First-principles data

Within r²SCAN, NbTaTiHf (space group P4mm, no. 99) is found to have a principal EFG component Vzz at the Nb site of 5.22 ×10²¹ V/m², a ηQ(Nb) of 0.00, an absolute value of the nuclear quadrupole coupling constant of niobium of 40.4 MHz and a highest Nb NQR frequency of 6.74 MHz.
SrCo2(HAsO4)(AsO4)(OH)·H2O (space group P21/c, no. 14) was studied in r2SCAN+U, where its principal EFG component Vzz at the Sr site equals -3.02 ×10²¹ V/m², its ηQ(Sr) equals 0.82, its absolute value of the nuclear quadrupole coupling constant of strontium equals 22.3 MHz and its highest Sr NQR frequency equals 3.50 MHz.
Ca2SnS4 (space group Cmmm) was studied in r2SCAN+rVV10, where its principal EFG component Vzz at the Ca site equals -1.27 ×10²¹ V/m², its ηQ(Ca) equals 0.60, its absolute value of the nuclear quadrupole coupling constant of calcium equals 1.26 MHz, its highest Ca NQR frequency equals 0.259 MHz, its principal EFG component Vzz at the Sn site equals 1.94 ×10²¹ V/m² and its ηQ(Sn) equals 0.39.
Within r²SCAN, CaScB2O6 (space group R-3, no. 148) is found to have a principal EFG component Vzz at the O site of 2.93 ×10²¹ V/m², a ηQ(O) of 0.71, an absolute value of the nuclear quadrupole coupling constant of oxygen of 1.81 MHz and a highest O NQR frequency of 0.503 MHz.
ZnNaCsTe2 (space group C2/c, no. 15) was studied in r2SCAN+rVV10, where its principal EFG component Vzz at the Te site equals -18.8 ×10²¹ V/m² and its ηQ(Te) equals 0.60.
C12H22F3OP (space group Cc, no. 9) was studied in r2SCAN+rVV10, where its principal EFG component Vzz at the P site equals -1.00 ×10²¹ V/m², its ηQ(P) equals 0.13, its principal EFG component Vzz at the O site equals -14.0 ×10²¹ V/m², its ηQ(O) equals 0.53, its absolute value of the nuclear quadrupole coupling constant of oxygen equals 8.68 MHz and its highest O NQR frequency equals 2.48 MHz.
PaMnBeO5 (space group C2/c, no. 15) was studied in r2SCAN+U, where its principal EFG component Vzz at the Be site equals 0.083 ×10²¹ V/m², its ηQ(Be) equals 0.66, its absolute value of the nuclear quadrupole coupling constant of beryllium equals 0.106 MHz, its highest Be NQR frequency equals 0.056 MHz, its principal EFG component Vzz at the Mn site equals 8.25 ×10²¹ V/m² and its ηQ(Mn) equals 0.17.
C17H13NO4Ti (space group P21, no. 4) was studied in r2SCAN+rVV10, where its principal EFG component Vzz at the N site equals -5.87 ×10²¹ V/m², its ηQ(N) equals 0.23, its absolute value of the nuclear quadrupole coupling constant of nitrogen equals 2.90 MHz, its highest N NQR frequency equals 2.34 MHz, its principal EFG component Vzz at the Ti site equals 2.26 ×10²¹ V/m² and its ηQ(Ti) equals 0.32.
Within r²SCAN, Y4N2Te2Se (space group C2/m, no. 12) is found to have a principal EFG component Vzz at the Se site of -7.29 ×10²¹ V/m² and a ηQ(Se) of 0.81.
In2SrSe4 (space group I422, no. 97) was studied in r2SCAN+rVV10, where its principal EFG component Vzz at the Sr site equals 0.50 ×10²¹ V/m², its ηQ(Sr) equals 0.00, its absolute value of the nuclear quadrupole coupling constant of strontium equals 3.70 MHz, its highest Sr NQR frequency equals 0.616 MHz, its principal EFG component Vzz at the In site equals -3.01 ×10²¹ V/m² and its ηQ(In) equals 0.56.
Within r²SCAN, InCoZr3 (space group C2/m, no. 12) is found to have a principal EFG component Vzz at the Co site of 6.40 ×10²¹ V/m², a ηQ(Co) of 0.35, an absolute value of the nuclear quadrupole coupling constant of cobalt of 65.0 MHz, a highest Co NQR frequency of 13.8 MHz, a principal EFG component Vzz at the In site of -13.9 ×10²¹ V/m² and a ηQ(In) of 0.27.
Within r²SCAN, La3Rh2Al4 (space group C2/m) is found to have a principal EFG component Vzz at the Rh site of 4.72 ×10²¹ V/m² and a ηQ(Rh) of 0.98.
TiCr2S4 (space group Cm, no. 8) was studied in r²SCAN, where its principal EFG component Vzz at the Ti site equals -1.85 ×10²¹ V/m², its ηQ(Ti) equals 0.98, its absolute value of the nuclear quadrupole coupling constant of titanium equals 11.1 MHz and its highest Ti NQR frequency equals 2.12 MHz.
Within r²SCAN, ZnAg2Pd5 (space group I4/mmm, no. 139) is found to have a principal EFG component Vzz at the Ag site of 3.32 ×10²¹ V/m², a ηQ(Ag) of 0.03, a principal EFG component Vzz at the Zn site of -1.41 ×10²¹ V/m², a ηQ(Zn) of 0.00, an absolute value of the nuclear quadrupole coupling constant of zinc of 4.15 MHz and a highest Zn NQR frequency of 1.24 MHz.
Within r²SCAN, Mn2Ac2O3Se2 (space group I4/mmm, no. 139) is found to have a principal EFG component Vzz at the Se site of 0.36 ×10²¹ V/m² and a ηQ(Se) of 0.00.
Within r2SCAN+rVV10, C23H15NO (space group P-1, no. 2) is found to have a principal EFG component Vzz at the O site of -17.7 ×10²¹ V/m², a ηQ(O) of 0.15, an absolute value of the nuclear quadrupole coupling constant of oxygen of 10.9 MHz, a highest O NQR frequency of 3.26 MHz, a principal EFG component Vzz at the N site of -10.4 ×10²¹ V/m² and a ηQ(N) of 0.45.